Computed values

## Al$_3$GaN$_3$As [Cm, monoclinic], pressure: 4 GPa
SevenNet-0 (machine-learned potential) results
lowest optical phonon frequency at Γ (imaginary shown as negative): 91.46 cm-1

## CsO$_4$I [F$\bar{4}$3m, cubic]
r²SCAN results
lowest optical phonon frequency at Γ (imaginary shown as negative): -77.29 cm-1

## GaPt$_5$P [P4/mmm, tetragonal], -1.5% [110] uniaxial strain
PBEsol results
lowest optical phonon frequency at Γ (imaginary shown as negative): 61.61 cm-1

## BaLa3Pd [I4mm]
PET-OMat-S (machine-learned potential) results
lowest optical phonon frequency at Γ (imaginary shown as negative): 25.75 cm-1

## AlZnRh$_2$ [Fm$\bar{3}$m, cubic], -1% [001] uniaxial strain
HSE06 results
lowest optical phonon frequency at Γ (imaginary shown as negative): 208.1 cm-1

## Hg$_2$Zn$_3$BeS$_5$Se [Cm, monoclinic]
PET-MAD-S 1.6 (machine-learned potential) results
lowest optical phonon frequency at Γ (imaginary shown as negative): 14.95 cm-1

## cubic BaZrO3 [Pm-3m]
PBEsol results
lowest optical phonon frequency at Γ (imaginary shown as negative): 88.50 cm-1
one-third of the trace of the high-frequency dielectric tensor: 4.933
static refractive index n(0) averaged over directions: 2.221
n$_e$ − n$_o$: 0.000
expt.: electronic permittivity 4

## SnAu$_2$BeS$_4$ [I$\bar{4}$, tetragonal]
PET-OMat-S (machine-learned potential) results
lowest optical phonon frequency at Γ (imaginary shown as negative): -36.76 cm-1

## ZnSrSi [I4$_1$md, tetragonal]
PBEsol results
lowest optical phonon frequency at Γ (imaginary shown as negative): 100.8 cm-1
phonon-limited basal-plane resistivity at 300 K: 52.16 μΩ cm
ρ$_{ph}$(300 K) along c: 164.2 μΩ cm
dimensionless electron–phonon coupling λ$_{el}$-ph: 0.398
mean free path of electrons at 300 K: 3.709 nm

## La$_2$SrO$_4$ [C2/m, monoclinic]
rVV10 results
lowest optical phonon frequency at Γ (imaginary shown as negative): 34.03 cm-1

## SnSi4 [I-4m2]
PET-OMat-S (machine-learned potential) results
lowest optical phonon frequency at Γ (imaginary shown as negative): 61.46 cm-1

## Pb$_2$Ba [P$\bar{3}$m1, trigonal]
LDA results
lowest optical phonon frequency at Γ (imaginary shown as negative): 81.09 cm-1

## BiLaO$_4$ [I4$_1$/a, tetragonal]
PBEsol results
lowest optical phonon frequency at Γ (imaginary shown as negative): 46.89 cm-1

## ZrVI6 [P-31m], at 4 GPa
PET-OMat-S+D3(BJ) (machine-learned potential) results
remark: not the ground state
lowest optical phonon frequency at Γ (imaginary shown as negative): 66.42 cm-1

## ZnInAsO [R$\bar{3}$m, rhombohedral]
SevenNet-0 (machine-learned potential) results
lowest optical phonon frequency at Γ (imaginary shown as negative): 31.42 cm-1

## BiIn2SbTe6 [Pm], +3% biaxial strain in the (001) plane
r²SCAN+D3(BJ) results
lowest optical phonon frequency at Γ (imaginary shown as negative): 18.29 cm-1

## ZnPbBr$_2$I$_2$ [C2/m, monoclinic]
HSE06+D3(BJ) results
lowest optical phonon frequency at Γ (imaginary shown as negative): 40.62 cm-1

## TiV$_2$SiC$_4$ [P3m1, trigonal]
r²SCAN results
lowest optical phonon frequency at Γ (imaginary shown as negative): 103.8 cm-1

## GaY$_2$Sc$_3$N$_6$ [P$\bar{6}$m2, hexagonal]
PET-MAD-S 1.6+D3(BJ) (machine-learned potential) results
lowest optical phonon frequency at Γ (imaginary shown as negative): 110.4 cm-1

## Zr$_2$S$_3$Se [Pm, monoclinic]
r²SCAN+rVV10 results
lowest optical phonon frequency at Γ (imaginary shown as negative): 69.18 cm-1

## BaSrNb2O6 [Fm-3m]
r²SCAN results
lowest optical phonon frequency at Γ (imaginary shown as negative): 89.90 cm-1

## InGa2AlP4 [C2/m], on the lattice of InGa2AlAs4
PBEsol results
lowest optical phonon frequency at Γ (imaginary shown as negative): -74.23 cm-1

## Rh$_2$MgCaGe$_2$ [P$\bar{3}$m1, trigonal]
PBEsol results
lowest optical phonon frequency at Γ (imaginary shown as negative): 107.6 cm-1
phonon-limited basal-plane resistivity at 300 K: 15.26 μΩ cm
ρ$_{ph}$(300 K) along c: 49.77 μΩ cm
dimensionless electron–phonon coupling λ$_{el}$-ph: 0.415
mean free path of electrons at 300 K: 7.235 nm

## PbMn$_3$ [Fm$\bar{3}$m, cubic]
r²SCAN results
remark: not the ground state
lowest optical phonon frequency at Γ (imaginary shown as negative): 115.7 cm-1